Simulation summary

When a TiN(100) [Fm-3m]/K₂PdCl₄(001) [P4/mmm] junction is calculated with r2SCAN+rVV10 (remark: this method failed a lab check: work of separation), the ideal work of separation is 0.614 J/m2.
We ran DFT-r2SCAN on hexagonal BiPb (space group P-6m2) and found that its V/N is 31.3 A^3/atom.
When TiO₂(100) [P4₂/mnm]/MnO₂(100) [P4₂/mnm] is calculated with r2SCAN+rVV10 with HSE06 band edges, the valence-band offset (film minus the substrate) is 0.00902 eV and the conduction-band offset (film minus the substrate) is 1.61 eV.
When monolayer TiS₃/Nb(110) is calculated with r2SCAN+rVV10 (remark: the sheet didn't stay whole), the unrelaxed work of separation W_sep is 5.95 J/m2, the interface distance d is 1.91 Å, the WF of the contact is 4.73 eV and the change in E_vac after adding the 2D layer is 0.101 eV.
When a KDyS₂(0001) [R-3m]/KN₃(100) [I4/mcm] junction is calculated with r2SCAN+rVV10, the ideal work of separation is 0.375 J/m2, the minimum interfacial distance is 2.77 Å and the interface dipole barrier is -2.10 eV.
When Ba₃As₂O₈(01-12) [R-3m]/CuGaSe₂(110) [I-42d] is calculated with r2SCAN+rVV10 with HSE06 band edges, the valence-band offset (film minus the substrate) is -3.20 eV and the conduction-band offset (film minus the substrate) is 1.71 eV.
We ran DFT-r2SCAN on the Ga₀.₇Al₀.₃O₁.₅–4H-SiC interface (remark: a learned potential made the glass) and found that its mass density of the insulator is 4.32 g/cm^3 and its insulator ε∞ is 3.11.
We ran r2SCAN+rVV10 with HSE06 band edges on KO(110) [Cmce]/BN(0001) [P6₃/mmc] and found that its valence-band offset (film minus the substrate) is 0.979 eV and its conduction-band offset (film minus the substrate) is -0.301 eV.